First-principles data

Task: estimate the DFT (PBEsol) result for hexagonal Cs3AgTe [P63/m, No. 176].
Answer: c44 4.43 GPa, Hill-averaged Poisson ratio 0.369, longitudinal sound velocity vl (polycrystalline) 1.950 km s⁻¹, polycrystalline shear wave velocity 0.888 km s⁻¹ and Debye temperature from elastic wave velocities 82.95 K